Calculated properties

At the r2SCAN level, LiSiBS4 (I-4) shows a mean electron effective mass of 0.49 m_e.